DFT results

compound & case & theory & remark & mixing energy relative to isostructural ScSbSe$_{2}$Te and ScSbSe$_{2}$S sheets [meV per atom] \\
\hline
Sc$_{4}$Sb$_{4}$Se$_{8}$TeS$_{3}$ & 2D sheet & PET-MAD-S 1.6+D3(BJ) (machine-learned potential) & doubtful: the cell and its end members may not have kept one structure & -4.233 \\